Task: estimate the r2SCAN meta-GGA result for YAg2BiSe4 in P2/m.
Answer: bulk over shear modulus 3.22, longitudinal sound speed 3.51 km/s, transverse sound speed 1.65 km/s, mean sound speed 1.85 km/s, Debye temperature 190 K and minimum lattice thermal conductivity 0.45 W/(m K)

Q: What does r2SCAN meta-GGA give for Ba3In2O5Cl2 in I4/mmm?
A: The r2SCAN gap without the coupling is 2.18 eV.

Task: estimate the r2SCAN meta-GGA result for SrCaPt₂Ga₂ in P3̄m1, no. 164.
Answer: interband ε2 (3 eV) 6.0 and interband ε2 (5 eV) 4.6

Task: estimate the r2SCAN meta-GGA result for LaZnIn₄ in P2₁/m, no. 11.
Answer: interband ε2 (0.5 eV) 114, interband ε2 (0.75 eV) 80, interband ε2 (1 eV) 51, interband ε2 (1.25 eV) 40, interband ε2 (1.5 eV) 31 and interband ε2 (2 eV) 23

Task: estimate the r2SCAN+rVV10 result for AgSn₃Se₄ in I4/mmm, no. 139.
Answer: mean Bader charge (Ag) 0.39 e, mean Bader charge (Sn) 0.98 e and mean Bader charge (Se) -0.83 e

Task: estimate the r2SCAN meta-GGA result for Na2Pt(BO3)2 in R-3.
Answer: nearest neighbours (B–O) 1.38 Å, nearest neighbours (Pt–O) 2.02 Å and nearest neighbours (Na–O) 2.27 Å

Task: estimate the r2SCAN+rVV10 result for CrUSe4 in P2/m.
Answer: electron mass (along b) 2.5 m_e and electron mass (along a) 6.8 m_e

Task: estimate the r2SCAN+rVV10 shifted to the HSE06 gap result for Tl₃LaPu₂Se₆ in C2/m, no. 12.
Answer: theoretical onset above band gap 0.13 eV, onset of direct absorption at 10 per μm 3.26 eV, direct absorption at 589 nm 0.031 per μm and efficiency of an ideal solar cell 0.5 μm thick by direct absorption 15.4 %